DFT results

Formula & Case & Functional & Remark & Core-level Co 2p3/2 binding energy (from the Fermi level, calibrated to one measured line) [eV] \\
\hline
CoSi$_2$(111) without adsorbates, its outer trilayer consisting of one Co plane between two Si planes & surface Co atom (bonded to 7 Si, and to Cl of the adsorbate; 0.5 Å below the adsorbate-free surface's top heavy atom) beside reacted GaCl3 (split into Cl2Ga (on Co and Si) and Cl (on Co and Si)), coverage 0.91 × 10¹⁴ cm⁻² & PBEsol ΔSCF on r2SCAN+rVV10 geometries & its lab check passed, but had no case like this; its calibration, in a metal, may not carry over; other products may be lower & 778.37 \\